Computed values

compound  space group  functional  result  measured
LiBe₂BO₃F₂  R32  r²SCAN+rVV10  density 1.57 g/cm³; energy above competing phases 121 meV/atom; cohesive energy 5.84 eV/atom  -
CaSiO₃  Cmcm  r2SCAN meta-GGA  density 2.92 g/cm³; energy above competing phases 19 meV/atom; cohesive energy 6.31 eV/atom  CaSiO3 (wollastonite, triclinic, P-1): density = 2.91 g/cm³ (approximate, natural mineral)
BaHg2Tl6  P4/mmm  r²SCAN+rVV10  formation energy -0.2 eV/atom  -
HgCaNa₂  P4mm  r²SCAN+rVV10  formation energy -0.3 eV/atom  -
ZrMnN₂  P2/c  r2SCAN meta-GGA  volume 12 Å³/atom  -
VO₂F  Cc  r2SCAN meta-GGA  change of the mean refractive index with pressure 60.52 10⁻³ per GPa; largest stress-optic coefficient 80.2 per TPa; largest acousto-optic figure of merit for longitudinal sound 184.25 10⁻¹⁵ s³/kg  -
Ir₇Mg  Fm3̄m  r2SCAN meta-GGA  formation energy -0.2 eV/atom  -
CaYAlO4  Cmcm  r2SCAN meta-GGA  volume 11 Å³/atom  -